Computed values

crystal, space group, case, functional, remark, result
trigonal tellurium (0001) surface, P3221, 10.0 Å thick film, MACE-MPA-0+D3(BJ) (machine-learned potential), doubtful, surface energy 0.53 J/m²
CIn2O, P3m1, -, GGA-PBE, -, lattice constant a 3.703 Å; lattice constant c 5.752 Å; density 6.262 g/cm³; mean distance to the nearest neighbour 2.212 Å; shortest distance between two atoms 2.193 Å
CoCr4MgO8, F-43m, -, GGA-PBEsol, "not the ground state; doubtful: the moment doesn't fit the electron count, so bands are partly filled on this k-mesh", largest spin moment on one atom 2.288 μB
ClNTi2 (10-10) surface, P-3m1, 7.9 Å thick film, GGA-PBE, -, calculated band gap 0.00 eV